Calculated properties

crystal, case, theory, remark, DOS at the Fermi level in cation layer 1 [per eV per cation], DOS at the Fermi level in cation layer 2 [per eV per cation], DOS at the Fermi level in cation layer 3 [per eV per cation], DOS at the Fermi level in cation layer 4 [per eV per cation], DOS at the Fermi level in cation layer 5 [per eV per cation], DOS at the Fermi level in cation layer 6 [per eV per cation]
short-circuited Ru(0001)/HfO2(111)/Ru(0001) capacitor with a polar Pca2_1 film, "6 cation planes thick, hcp Ru strained to fit the film, abrupt single-domain model, polarization counted from cubic fluorite, polarized from bottom to top, with one O vacancy just under cation plane 2 from the bottom (by its place in the cubic fluorite), on a site that is fourfold in the bulk, one per 45 Å², neutral cell, planes counted from the interface that the polarization points away from", r2SCAN+rVV10, not checked against measurements, 0.11, 0.013, 0.00068, 0.00041, 0.0073, 0.15
"w-Al0.67Sc0.33N(0001) capacitor (Pt(111) electrodes, shorted, V = 0)", "8 cation planes thick, ordered alloy with zigzag chains of the rarer cation, fcc Pt strained to fit the film, single domain, with In in place of all the outermost cations at its top interface, polarized away from the top interface, planes counted from the interface that the polarization points away from", r2SCAN+rVV10, not checked against measurements; an interface reacted, 0.18, 0.013, 0.0037, 0.00065, 0.00058, 0.00098
a shorted capacitor of polar (Pca21) Hf0.5Zr0.5O2 (001) on Ti-ended TiN(111) and under Ta-ended TaN(111), "8 cation planes thick, ordered alloy, rock-salt TiN and rock-salt TaN strained to fit the film, abrupt single-domain model, polarization counted from cubic fluorite, polarized away from the top interface, planes counted from the interface that the polarization points away from", r2SCAN+rVV10, not checked against measurements; an electrode reconstructed; the film became distorted at an interface, 0.28, 0.016, 0.0019, 0.00033, 0.0011, 0.014
short-circuited Mo(110)/Hf0.5Zr0.5O2(001)/Mo(110) capacitor with a polar Pca2_1 film, "8 cation planes thick, ordered alloy, bcc Mo strained to fit the film, abrupt single-domain model, polarization counted from cubic fluorite, polarized from bottom to top, with one O vacancy between cation planes 7 and 8 from the bottom, on a site that is threefold in the bulk, one per 79 Å², neutral cell, planes counted from the interface that the polarization points away from", r2SCAN+rVV10, not checked against measurements, 0.096, 0.0059, 0.00032, 4.2e-05, 0.00026, 0.0056
"w-Al0.67Sc0.33N(0001) capacitor (Mo(110) electrodes, shorted, V = 0)", "8 cation planes thick, ordered alloy with zigzag chains of the rarer cation, bcc Mo strained to fit the film, single domain, with 1/3 F added for each outermost cation at its top interface, polarized away from the top interface, planes counted from the interface that the polarization points away from", r2SCAN+rVV10, not checked against measurements; an interface reacted, 0.045, 0.0025, 0.00044, 7.4e-05, 0.00026, 0.0013
"short-circuited asymmetric capacitor of tetragonal BaTiO3 (001) (P4mm) on SrRuO3(001) with SrO termination, topped by Pd(001)", "17 cation planes thick, ending in TiO2, cubic perovskite SrRuO3 and fcc Pd strained to fit the film, abrupt single-domain model, polarized away from the top interface, reached by spontaneous reversal from the opposite polarity, planes counted from the interface that the polarization points away from", r2SCAN+rVV10, not checked against measurements, 0.10, 0.011, 0.0073, 0.00025, 0.00034, 5.7e-06
a shorted capacitor of wurtzite Zn0.67Mg0.33O (0001) between Rh(111) electrodes, "8 cation planes thick, ordered alloy with zigzag chains of the rarer cation, fcc Rh strained to fit the film, abrupt single-domain model, planes counted from the interface that the polarization points away from", r2SCAN+rVV10, not checked against measurements, 0.027, 0.0017, 0.00018, 3.7e-05, 5.6e-05, 0.00058
VN(001)/P4mm-KNbO3(001)/VN(001) capacitor under short-circuit boundary conditions, "16 cation planes thick, ending in NbO2 below and KO above, rock-salt VN strained to fit the film, started as one domain, polarized toward the top interface, polarity named as it started, planes counted from the interface that the polarization points away from", r2SCAN+rVV10, "not checked against measurements; the film split into two opposed domains, so its polarization and field are only means", 0.17, 0.0039, 0.55, 0.0074, 0.62, 0.010